Simulation summary

According to ωB97X-D3(BJ), gaseous CrF4⁻ (quartet, anion of: chromium tetrafluoride) has an energy of zero-point vibrations of 0.199 eV, a smallest harmonic wavenumber of 80 cm-1 and a largest harmonic wavenumber of 671 cm-1.
According to optB88-vdW//rev-vdW-DF2, the elementary step HCOOH* → HCO* + OH* over Rh(111) in the presence of 9.9 preadsorbed CO species per nm² (in-plane cell area 1.01 nm²) (remark: not checked against measurements) has a reaction energy with each species adsorbed separately of 0.83 eV.
According to DD-r²SCAN, the As_Si-H_i complex in low quartz (SiO2) (total magnetic moment 1 μB for q = +1 and 0 μB for q = 0, metastable configuration at q = 0) (remark: one charge is never the lowest (negative U); such barriers missed their lab check, and real ones can be far lower) has a classical hole-capture energy barrier from the crossing of the configuration-coordinate curves, initial charge 0 of 1.23 eV and a non-radiative hole-capture barrier by Marcus theory, starting from charge state 0 of 0.46 eV.
According to r²SCAN+rVV10, wurtzite Al0.75Sc0.25N with La on 16.7% of the cation sites ((0001) film at 0% biaxial strain, one quasi-random Al28Sc12La8N48 cell, uniform polarization reversal through the layered hexagonal structure) has a mean displacement of the anion sublattice relative to the cation sublattice of 1.115 angstrom and an anion effective charge Z_eff averaged over its displacement of -2.97 e.
At the B2GP-PLYP-D3(BJ)//ωB97X-D3(BJ) level, dissociative ionization of gaseous SnHBr into SnH + Br⁺ + 2 e⁻ by electron impact (remark: not checked against measurements) shows a thermochemical threshold at 0 K of 15.00 eV.
At the r²SCAN-D4//ωB97X-D3(BJ) level, the electron-impact fragmentation of VBr3 gas into the cation VBr2⁺ and the atomic anion Br⁻ (remark: not checked against measurements) shows a thermochemical threshold at 0 K of 8.40 eV.
According to HSE06-D3(BJ)//r²SCAN+rVV10, a neutral As atom on Si's site in clean Si(111)-2×2 with adatoms (1.54 nm² cell) (remark: r2SCAN+rVV10 missed its lab check) has a segregation energy from the sixth atomic layer to an adatom's place (negative if favourable) of -0.68 eV, a segregation energy from the sixth atomic layer to the top atomic layer (a site that bears an adatom) (negative if favourable) of -0.57 eV, a segregation energy from the sixth atomic layer to the top atomic layer (a threefold site) (negative if favourable) of -1.33 eV, an energy change on moving the atom from the sixth layer to the second layer of -0.27 eV and a ΔE_seg(L6→L3), negative for favourable segregation of -0.25 eV.
At the DFT-r2SCAN level, an O atom (bonded to 1 In, 1 Ga and 2 Zn; 3.60 Å from the defect) at interstitial H (charge +1; as a hydroxyl; nearest metals In at 2.4 Å, Zn at 2.5 Å, Zn at 2.6 Å, In at 2.6 Å and Ga at 2.7 Å) in a-InGaZnO4 (remark: such values missed their lab check; a learned potential made the glass) shows a ¹⁷O quadrupolar coupling constant C_Q of 3.11 MHz and an EFG tensor asymmetry of 0.70.
According to rev-vdW-DF2, a 3-layer stack of H-MoTe2 in AbA BcB CaC stacking (bottom-up stacking notation, uppercase anions) (remark: not checked against measurements) has a valence-band maximum (VBM) vs. vacuum above the slab of -5.064 eV and an energy of the conduction band bottom with the top-side vacuum level set to zero of -4.177 eV.
At the DFT-r2SCAN level, a Zn atom (bonded to 4 O; 3.96 Å from the defect) at interstitial H (charge +1; as a hydroxyl; nearest metals Ga at 2.4 Å, Zn at 2.5 Å, Zn at 2.6 Å, Zn at 2.8 Å and Ga at 2.9 Å) in amorphous 1:1:2 indium-gallium-zinc oxide (remark: not checked against measurements; a learned potential made the glass; without the cell's charged background, about 0.2 eV higher per unit of positive charge; with the core hole its sign may differ) shows a Zn 1s binding energy shift in the initial-state approximation, relative to the Zn mean in the pristine film of 0.16 eV and a ΔE_B(Zn 1s, initial state) with respect to the same site in the defect-free cell of -0.03 eV.
According to DFT-r2SCAN, Al substituting for Ge at the 90° Shockley partial in cubic Ge [Fd-3m] (Burgers vector 1/6⟨112⟩, line along ⟨110⟩, glide plane (111), core structure: glide set, with the double-period reconstruction, one defect per 16.1 Å of line) has a shortest bond length of Al at the dislocation core in the -1 charge state of 2.47 angstrom, a Löwdin Q(Al), core site, charge state -1 of 0.15 e, a core-centre distance of the minimum-energy site, charge -1 of 4.3 angstrom and an excess Voronoi volume, in the undecorated dislocation core, of the lowest-energy site for defect charge -1 of 7.2 %.
At the DFT-r2SCAN level, the V_N-H_i complex in beta-Si3N4 (charge +2, Cs symmetry, local vibrational mode: the only one) shows a KE(defect H)/KE(mode) of 0.69, a kinetic energy distribution (KED) fraction for one nitrogen atom in the vicinity of the defect of 0.06 and a polar angle θ of the displacement relative to c (defect H) of 90 deg.
According to r²SCAN-D4//ωB97X-D3(BJ), the gas-phase dissociation GaH2(NEtMe) → GaH2 + NEtMe (remark: not checked against measurements) has a ΔE_diss(0 K) of 3.18 eV.
According to DFT-HSE06, an N dangling bond (backed by three Ga) with added H near the interface of SiO2 on GaN(1-100) (at a depth of 1.0 Å in the GaN from interface 1) (remark: one site in one model; a lower structure may be missing; not checked against measurements) has an E_bind of H (isolated-atom reference, positive = stable against loss of the atom), same charge 0 with and without the atom of 4.98 eV, a binding energy with respect to free atomic hydrogen (positive if favorable) for a Fermi level at the GaN valence band edge of 4.98 eV, an energy released on binding a free H atom with the Fermi level in the middle of the GaN band gap of 4.79 eV and an energy released on binding a free H atom with the Fermi level at the bottom of the GaN conduction band of 3.18 eV.
According to r²SCAN + spin-orbit coupling, orthorhombic LaPdSn2 [Cmcm] (r2SCAN cell and atomic positions, with b > c > a) has a Fermi velocity averaged over the Fermi surface of 6.58 ×10⁵ m/s.
According to ωB97X-D3(BJ), the transition state of the gas-phase ligand exchange MoH2Cp2 + SiH2I2 → MoHCp2I + SiH3I (on the singlet surface) has a d(Si–H) of the forming bond of 1.48 angstrom and a Si–H Mayer bond order (forming bond) of 0.75.
According to r²SCAN+rVV10, the reaction Si-H + HF → Si-F + H2 of one molecule with one Si-H bond in hydrogenated amorphous silicon carbonitride (SiCN:H) with 39% H (modelled as Si36N22C28H54) (at one 1.5 Å bond picked for a low product, with the attacked Si bonded to 1 H, 2 N and 1 C, and the leaving H to 1 Si, with the molecule beside it, before it reacts) (remark: the glass is a bond-switching model) has an attacked-Si Bader charge of 2.94 e, a leaving H Bader charge of -0.69 e, a q_Bader(F of the molecule) of -0.78 e and a net Bader charge on the transferring H of 0.72 e.
At the HSE06 (partly with r²SCAN force constants) + T-matrix and Boltzmann transport level, the point defect N_O in periclase (MgO) (charge state +1, 2 unpaired electrons, free-carrier scattering neglected) (remark: the same calculation in r2SCAN missed its lab check on dopants that give free carriers; the defect's scattering is probably a little low; leaves out scattering by the defect's spin or reorientation) shows a κ_L at 300 K with 1 × 10¹⁷ defects/cm³ of 54.8 W/mK, a lattice component of the thermal conductivity at 300 K with 1 × 10¹⁸ defects per cm³ of 54.7 W/mK, a κ_L at 300 K with 1 × 10¹⁹ defects/cm³ of 52.9 W/mK, a lattice thermal conductivity κ_L (300 K, 1e20 defects/cm³) of 41.8 W/mK and a phononic thermal conductivity at 300 K with 1 × 10²¹ defects per cubic centimetre of 18.8 W/mK.
At the rev-vdW-DF2//r²SCAN+rVV10 level, the reaction Al* + F* + C2H6(g) → Al(C2H5)* + HF(g) at a top Al atom (originally bonded to 4 F and 2 O) on a-AlOF (reconstructed surface, 1.39 nm² cell) (remark: not checked against measurements; one site of one small amorphous model) shows a reaction energy of the ligand's uptake of 2.11 eV.
At the PBEsol + defect scattering theory level, the point defect Cr_Sc in cubic Al3Sc [Pm-3m] (remark: not checked against measurements) shows a dilute-limit defect resistivity per at.% of 14.0 μΩ cm per at.%.
According to r²SCAN+rVV10, the 180° domain boundary on (10-10) in wurtzite Zn0.583Mg0.417O (IDB* zigzag wall, one random alloy configuration, 216-site supercell) has a d_mean(Zn) inside a domain of 1.973 angstrom, a d_mean(Mg) inside a domain of 1.962 angstrom, a mean Zn bond length at the domain wall of 1.972 angstrom and a mean Mg bond length at the domain wall of 1.958 angstrom.
According to DFT-r2SCAN, an O atom (bonded to 1 Ga and 3 Zn; 2.93 Å from the defect) at an O vacancy (charge 0; the missing O was bonded to 2 Ga and 2 Zn; nearest metals Ga at 1.4 Å, Ga at 1.6 Å, Zn at 2.3 Å, Zn at 2.8 Å and Zn at 2.9 Å) in amorphous Ga-Zn oxide (Ga:Zn = 1:1) (remark: such values missed their lab check; a learned potential made the glass) has a ¹⁷O quadrupolar coupling constant C_Q of -2.03 MHz and an EFG tensor asymmetry of 0.41.
At the transition-state theory on CCSD(T)//PBE0-D3(BJ) level, the gas-phase reaction MoEt6 + H2O → MoEt5(OH) + C2H6 (remark: not checked against measurements; the barrier from the reactants' complex may be much higher) shows a log10 k_eff (s⁻¹) per molecule at 100 Pa co-reactant pressure and 200 °C of -6.3, a log10 k_eff (s⁻¹) per molecule at 100 Pa co-reactant pressure and 300 °C of -4.7 and a log10 k_eff (s⁻¹) per molecule at 100 Pa co-reactant pressure and 400 °C of -3.7.
At the DFT-r2SCAN level, the H_i-O_i complex in zinc-blende Si0.5Ge0.5 (chemically ordered alloy, most stable configuration at every charge state) (remark: not checked against measurements) shows a relaxation volume of the defect with charge +1, electron chemical potential at the VBM of 16.8 Å^3, a relaxation volume (charge state +1, electron reservoir at the CBM) of 14.0 Å^3, a min. slope of formation energy vs. (001) biaxial tensile strain across orientational variants of the defect, q = +1, E_F = VBM of -124 meV/%, a largest (most positive) strain derivative of the formation energy among defect orientations, (001) biaxial tension, charge state +1, Fermi level at the valence band maximum of -109 meV/%, a strain sensitivity of the defect formation energy under [110] uniaxial tensile stress, signed minimum over orientations (q = +1, Fermi level at VBM) of -109 meV/% and a maximum strain derivative of the defect formation energy over orientations, uniaxial tension along [110], charge state +1, Fermi level at the VBM of -4 meV/%.
According to LAK on r²SCAN geometries, an O atom (neighbours Zn at 1.95 Å (which has 4 O), Zn at 1.98 Å (4 O), In at 2.19 Å (6 O), Zn at 2.30 Å (4 O); 2.65 Å from the defect) at interstitial H (charge -1; as H on metal; nearest metals Zn at 1.6 Å, Zn at 1.8 Å, Zn at 1.8 Å, Zn at 2.5 Å and Zn at 3.3 Å) in amorphous oxide of In and Zn in the atomic ratio 1:3 (remark: such values missed their lab check; a learned potential made the glass; usually not the lowest form at this charge) has a ¹⁷O quadrupolar coupling constant C_Q of 3.92 MHz and an EFG tensor asymmetry of 0.82.
According to rev-vdW-DF2, adsorbed Mo(CH3NCH2)(N(CH3)2) on Mo5Si3(110) with Si termination has a q_Bader(ads) of -0.24 e, a change in work function due to adsorption of one adsorbate per 1.01 nm² of -1.10 eV and a highest harmonic vibrational frequency of the adsorbate of 3003 cm-1.
At the ωB97M-V//ωB97X-D3(BJ) level, gaseous RuOCl2 (name: dichlorooxoruthenium) (remark: not checked against measurements; spin-contaminated) shows a vertical detachment energy (VDE) of the anion of 3.33 eV.
At the LAK on r²SCAN geometries level, a Zn atom (neighbours O at 1.98, 2.03, 2.03 and 2.09 Å; H at 1.85 Å; nearest metal Zn at 2.98 Å; 1.85 Å from the defect) at interstitial H (charge 0; as H on metal; nearest metals Zn at 1.9 Å, Zn at 2.8 Å, Zn at 3.0 Å, In at 3.0 Å and In at 3.1 Å) in amorphous oxide of In and Zn in the atomic ratio 5:1 (remark: a learned potential made the glass; this form is never the stable one in HSE06) shows a site-projected s spin magnetisation (PAW sphere) of -0.010 electrons, a p-electron spin moment of the atom within its PAW sphere of 0.001 electrons and a d component of the site-projected spin magnetisation (PAW sphere) of 0.045 electrons.
At the r²SCAN on r²SCAN+rVV10 geometries level, a surface Si atom (bonded to 2 Si and 4 Ti, and to C of the adsorbate; level with the adsorbate-free surface's top heavy atom) beside intact adsorbed acetic acid on bare C54-TiSi2(001) (coverage 0.64 per nm²) (remark: the thin slab distorts; the surface is metastable, as it has a lower form) shows a Si Bader charge (ground state) of 0.11 e and a QTAIM charge of Si in the presence of the core hole, including the hole's charge of -0.59 e.
According to ωB97M-V/SMD//B3LYP-D4, the intermediate in the aqueous cleavage of the Si-Si bond of Si(OH)-Si at a corner of a ten-atom cage cut from silicon and capped with H, as on a (111) face (a cluster model of silicon) by OH⁻ (3 further explicit waters, etchant at 1 mol/L, direct path with no adduct; at this point: with the bond broken and a new group on the center) has an intrinsic atomic orbital partial charge on the central silicon atom of 1.11 e and a partial charge on the leaving silicon from intrinsic atomic orbital analysis of -0.31 e.
At the RPBE//rev-vdW-DF2 level, the cyclo-CH2CH2CH2CH2CH2CH adsorption structure on Ru(0001) (remark: the same calculation in rev-vdW-DF2 missed its lab check) shows a formation energy referenced to gas-phase CH4 and H2 of 5.89 eV.
According to r²SCAN+rVV10, zinc blende Al0.75Sc0.25N with Ti on 12.5% of the cation sites and compensating vacancies on 4.17% of the cation sites (stress-free, one quasi-random Al28Sc12Ti6N48 cell) (remark: not checked against measurements) has a lattice parameter a of 4.534 angstrom.